Simulation summary

gaseous MoOCl(NEt2), name: chloro(diethylamido)oxomolybdenum | G0W0@ωB97X-D3(BJ)//ωB97X-D3(BJ) (remark: not checked against measurements; a ground state's spin is unsure) | vertical ionization energy from occupied level 25 (counted from the HOMO, degenerate levels as one) 19.9 eV | vertical ionization energy from occupied level 26 (counted from the HOMO, degenerate levels as one) 20.7 eV | vertical ionization energy from occupied level 27 (counted from the HOMO, degenerate levels as one) 23.4 eV | vertical ionization energy from occupied level 28 (counted from the HOMO, degenerate levels as one) 23.8 eV | vertical ionization energy from occupied level 29 (counted from the HOMO, degenerate levels as one) 25.0 eV | vertical ionization energy from occupied level 30 (counted from the HOMO, degenerate levels as one) 27.6 eV
gaseous Fe(CO)(NO)2, name: carbonyldinitrosyliron | G0W0@ωB97X-D3(BJ)//ωB97X-D3(BJ) (remark: not checked against measurements; spin-contaminated) | vertical ionization energy from occupied level 25 (counted from the HOMO, degenerate levels as one) 34.9 eV | vertical ionization energy from occupied level 26 (counted from the HOMO, degenerate levels as one) 36.0 eV
gaseous Pt(MeCp)Me2, name: dimethyl(methylcyclopentadienyl)platinum | G0W0@ωB97X-D3(BJ)//ωB97X-D3(BJ) (remark: not checked against measurements) | vertical ionization energy from occupied level 25 (counted from the HOMO, degenerate levels as one) 21.8 eV | vertical ionization energy from occupied level 26 (counted from the HOMO, degenerate levels as one) 23.0 eV | vertical ionization energy from occupied level 27 (counted from the HOMO, degenerate levels as one) 24.3 eV | vertical ionization energy from occupied level 28 (counted from the HOMO, degenerate levels as one) 27.5 eV
gaseous Fe(acac), name: (acetylacetonato)iron | G0W0@ωB97X-D3(BJ)//ωB97X-D3(BJ) (remark: not checked against measurements; a ground state's spin is unsure) | vertical ionization energy from occupied level 25 (counted from the HOMO, degenerate levels as one) 15.5 eV | vertical ionization energy from occupied level 26 (counted from the HOMO, degenerate levels as one) 16.4 eV | vertical ionization energy from occupied level 27 (counted from the HOMO, degenerate levels as one) 16.5 eV | vertical ionization energy from occupied level 28 (counted from the HOMO, degenerate levels as one) 16.6 eV | vertical ionization energy from occupied level 29 (counted from the HOMO, degenerate levels as one) 17.0 eV | vertical ionization energy from occupied level 30 (counted from the HOMO, degenerate levels as one) 18.0 eV